Computed values

chlorine-passivated Si0.5Ge0.5(100)-2×1 surface (one Cl on each dimer atom), surface Si atom (bonded to 2 Si and Ge, and to Cl of the adsorbate; 3.4 Å below the adsorbate-free surface's top heavy atom) beside reacted Cl2 (split into 2 × Cl (on Si)), adsorbed at an areal density of 0.82/nm² / r2SCAN+rVV10 (remark: one random arrangement of the alloy; other products may be lower) / shortest Si–Si bond: 2.33 angstrom / largest bond length d(Si–Si): 2.42 angstrom / internuclear distance of the silicon-germanium bond: 2.41 angstrom / interatomic distance of the Si-Cl bond (substrate to adsorbate): 2.11 angstrom